Simulation summary

## orthorhombic TiNbVN$_3$ (space group Imm2)
MACE-MPA-0 (machine-learned potential) results
energy of formation: -1.2 eV/atom

## rhombohedral CuGaC$_2$O$_6$ (space group R-3)
PBE results
energy of formation: -1.3 eV/atom

## tetragonal Fe$_5$Co$_2$Pt$_2$Ni (space group P4/mmm)
r2SCAN results
remark: doubtful: it includes the strain energy of another functional's geometry
energy of formation: -0.2 eV/atom

## tetragonal Th$_2$AlH$_4$ (space group I4/mcm)
PBEsol results
energy of formation: -0.5 eV/atom

## rhombohedral ordered InTe$_{0.5}$Se$_{0.5}$ (space group R3m)
PET-OMAD-S+D3(BJ) (machine-learned potential) results
energy of formation: -0.3 eV/atom

## monoclinic HfZr$_2$SiO$_8$ (space group Pm)
r2SCAN results
energy of formation: -3.4 eV/atom

## monoclinic Pb$_2$SnTiO$_6$ (space group Pm)
MACE-MPA-0 (machine-learned potential) results
energy of formation: -2.0 eV/atom

## orthorhombic InAl$_2$PAs$_2$ (space group Imm2)
MS2 results
remark: doubtful: it includes the strain energy of another functional's geometry
energy of formation: -0.5 eV/atom

## trigonal ordered PbS$_{0.5}$Se$_{0.25}$Te$_{0.25}$ (space group P3m1)
r2SCAN results
remark: doubtful: it includes the strain energy of another functional's geometry
energy of formation: -0.5 eV/atom

## rhombohedral Mn$_2$NiAuPb$_2$ (space group R3m)
PBE results
energy of formation: 0.2 eV/atom

## MgSiO3 (space group R32)
PBE results
remark: doubtful: it includes the strain energy of another functional's geometry
energy of formation: -2.6 eV/atom
measured: MgSiO3 (enstatite, Pbca): formation enthalpy = -1550 kJ/mol (298 K)

## tetragonal Fe$_2$Co$_3$Pt$_7$Cu$_2$ (space group P4mm)
SevenNet-0 (machine-learned potential) results
energy of formation: -0.1 eV/atom

## rhombohedral LuGaAl$_2$O$_6$ (space group R3)
MACE-MPA-0+D3(BJ) (machine-learned potential) results
energy of formation: -3.1 eV/atom

## tetragonal BaSnO$_2$S (space group P4/mmm)
PBE results
energy of formation: -1.6 eV/atom

## monoclinic In$_2$GeSiO$_7$ (space group Cm)
rSCAN results
remark: doubtful: it includes the strain energy of another functional's geometry
energy of formation: -2.2 eV/atom

## cubic Ba$_4$Bi$_3$ (space group I-43d)
SevenNet-0 (machine-learned potential) results
energy of formation: -1.0 eV/atom